First-principles data

GaInPt₁₀ (space group C2/m, No. 12); r2SCAN meta-GGA; energy of formation: -0.28 eV per atom
TaNi (space group P21/m); DFT-LDA; energy of formation: -0.20 eV per atom
In2Ga3PAs4 (space group R3m); r2SCAN meta-GGA; energy of formation: -0.41 eV per atom
C₆NbTi₅ (space group P-3m1, No. 164); PBEsol+SOC (remark: doubtful: it includes the strain energy of another functional's geometry); energy of formation: -0.85 eV per atom